First-principles data

Formula, Space group, Case, Theory, Remark, "S (q = 0, from the q = -1 geometry)", "Effective phonon energy ħΩ in charge state 0, along the 0/-1 configuration coordinate [meV]", "S (q = -1, from the q = 0 geometry)", "Effective phonon energy ħΩ in charge state -1, along the 0/-1 configuration coordinate [meV]", Emission FWHM at 0 K for hole capture in charge state -1 [eV]
quartz (SiO2), P3221, "Na_i–Hf_Si, spin state with total moment 1 μB for defect charge 0 and 0 μB for defect charge -1", HISS, one charge is never the lowest (negative U); a lower electronic state was found; one vibration describes it poorly; such values missed their lab check, 82, 37, 85, 33, 0.52